clean ruthenium (0001) surface, reaction CoCp(CO)2 → Co(C5H5)(CO)* + CO* (CoCp(CO)2 = dicarbonyl(cyclopentadienyl)cobalt), A = 1.01 nm² per cell
functional: rev-vdW-DF2//r²SCAN+rVV10
remark: not checked against measurements
ΔE, separated reactants → adsorbed products: -3.73 eV